Q: What does DFT-r2SCAN give for Au on Si's site next to N on Si's site in diamond cubic Si (space group Fd-3m)?
A: The binding energy ((Au(Si)-N(Si))^{•} from Au(Si)^{×} + N(Si)^{•}, positive if bound) is 1.43 eV, the binding energy ((Au(Si)-N(Si))^{×} from Au(Si)^{×} + N(Si)^{×}, positive if bound) is 1.54 eV and the binding energy ((Au(Si)-N(Si))′ from Au(Si)′ + N(Si)^{×}, positive if bound) is 1.52 eV.

Task: estimate the r2SCAN+rVV10 result for the (100) surface of ZnC4N2S4O8F12 (space group P21/c) (ending in F over F, from the bulk band edges).
Answer: electron affinity (EA) 2.1 eV

Task: estimate the r2SCAN+rVV10 with HSE06 band edges result for a magnesium antisite on the barium site in CaAl2Si2-type BaMg2As2 (optimal growth conditions for forming the defect).
Answer: midgap formation energy 0.77 eV

Task: estimate the DFT-r2SCAN result for a random mixed crystal of Fe2Mn0.75V0.25Al (space group I4/mmm, no. 139) (remark: The cell didn't keep the structure that is given, since it was strained by 11%, so its values are those of a distorted form).
Answer: ΔEf -0.1 eV atom⁻¹

Q: What does DFT-HSE06 give for magnesium at the indium position in InGaS3 (space group Cmc21, no. 36)?
A: The (+1/−1) charge transition level above the VBM is 0.71 eV and the (+1/−1) charge transition level below the CBM is 2.06 eV.

Q: What does DFT-HSE06 give for the (101) surface of ZrS (space group I41md) (ending in half a plane of S over S and Zr, from the bulk band edges)?
A: The E_vac − E_VBM is 4.8 eV.

Task: estimate the PBE0 result for a molybdenum–zirconium defect pair (Mo(In)–Zr(In)) in bixbyite In2O3.
Answer: (+4/+3) charge transition level above the VBM 1.69 eV and (+3/+2) charge transition level above the VBM 2.36 eV

Q: What does DFT-HSE06 give for the (0001) surface of Ba3Lu4O9 (space group R32) (ending in Lu over 3 O, from the bulk band edges)?
A: The E_vac − E_VBM is 2.7 eV.

Task: estimate the r2SCAN+U result for Gd2V2O7 (space group Fd-3m, no. 227).
Answer: ΔEf -3.1 eV atom⁻¹

Q: What does DD-RSH-CAM give for an arsenic antisite on the gallium site in ordered GaAs0.25P0.75 (space group P-43m, no. 215)?
A: The (+2/+1) charge transition level above the VBM is 0.80 eV, the (+2/+1) charge transition level below the CBM is 1.16 eV, the (+1/0) charge transition level above the VBM is 1.18 eV and the (+1/0) charge transition level below the CBM is 0.78 eV.

Task: estimate the r2SCAN with HSE06 band edges result for a nitrogen antisite on the gallium site in ordered Sc0.25Ga0.75N (space group Cm, no. 8) (Wyck. 2a, frac. coords. 0.5 0 0.49) (remark: further charges may be stable).
Answer: unpaired electron count at charge +2 0.00, unpaired electron count at charge +1 1, unpaired electron count at charge 0 0.00 and unpaired electron count at charge -1 1

Task: estimate the r2SCAN with HSE06 band edges result for a neodymium monovacancy in BaNdGaO4 (space group P212121, no. 19).
Answer: luminescence band width at 300 K for capture of an electron by the defect with charge -2 0.72 eV